First-principles data

With PBEsol, with the gap widened to HSE06's, we obtain for ordered Mg₀.₂₅Zn₀.₇₅Te in I4̄2m, tetragonal (carriers: holes) a high-frequency dielectric constant with the band gap corrected to the HSE06 value of 7.0 and a static dielectric constant with the band gap corrected to the HSE06 value of 9.9.
With PBEsol, with the gap widened to HSE06's, we obtain for TbZnSbO in P4/nmm, tetragonal (remark: 4f levels left out) a high-frequency dielectric constant with the band gap corrected to the HSE06 value of 11.5 and a static dielectric constant with the band gap corrected to the HSE06 value of 30.4.
With PBEsol, with the gap widened to HSE06's, we obtain for ordered Mg₀.₂₅Cd₀.₇₅S in P4̄3m, cubic a high-frequency dielectric constant with the band gap corrected to the HSE06 value of 4.8 and a static dielectric constant with the band gap corrected to the HSE06 value of 8.1.
With PBEsol, with the gap widened to HSE06's, we obtain for MgSc₂Se₄ spinel a high-frequency dielectric constant with the band gap corrected to the HSE06 value of 6.4 and a static dielectric constant with the band gap corrected to the HSE06 value of 16.4.
Calculations on CdRh₂O₄ (cadmium rhodium oxide) in Fd3̄m, cubic with PBEsol, with the gap widened to HSE06's yield a high-frequency dielectric constant with the band gap corrected to the HSE06 value of 6.5 and a static dielectric constant with the band gap corrected to the HSE06 value of 10.0.
Calculations on CuCdAlS3 in Cm with PBEsol, with the gap widened to HSE06's yield a high-frequency dielectric constant with the band gap corrected to the HSE06 value of 5.8 and a static dielectric constant with the band gap corrected to the HSE06 value of 8.7.
Calculations on Ca₄ZnO₅ (calcium zinc oxide) in I4, tetragonal with PBEsol, with the gap widened to HSE06's yield a high-frequency dielectric constant with the band gap corrected to the HSE06 value of 3.6 and a static dielectric constant with the band gap corrected to the HSE06 value of 26.5.
With PBEsol, with the gap widened to HSE06's, we obtain for Hg2ZnS3 in Cmc21 a high-frequency dielectric constant with the band gap corrected to the HSE06 value of 6.9 and a static dielectric constant with the band gap corrected to the HSE06 value of 14.5.
Calculations on K3DySb2O6 in P-3m1 with PBEsol, with the gap widened to HSE06's (remark: 4f levels left out) yield a high-frequency dielectric constant with the band gap corrected to the HSE06 value of 3.4 and a static dielectric constant with the band gap corrected to the HSE06 value of 11.2.
Calculations on ordered Cs₀.₅K₀.₅AgTe in P3̄m1, trigonal with PBEsol, with the gap widened to HSE06's yield a high-frequency dielectric constant with the band gap corrected to the HSE06 value of 8.6 and a static dielectric constant with the band gap corrected to the HSE06 value of 12.7.
With PBEsol, with the gap widened to HSE06's, we obtain for Ga₂S₃ (gallium sulfide) in Imm2, orthorhombic a high-frequency dielectric constant with the band gap corrected to the HSE06 value of 5.2 and a static dielectric constant with the band gap corrected to the HSE06 value of 9.0.
With PBEsol, with the gap widened to HSE06's, we obtain for Ba₂SnSe₂S₂ in Ama2, orthorhombic a high-frequency dielectric constant with the band gap corrected to the HSE06 value of 5.0 and a static dielectric constant with the band gap corrected to the HSE06 value of 11.6.